Within PBEsol, As8 Os1 Ru3 (C2/m) is found to have a mean electron effective mass of 0.73 electron masses.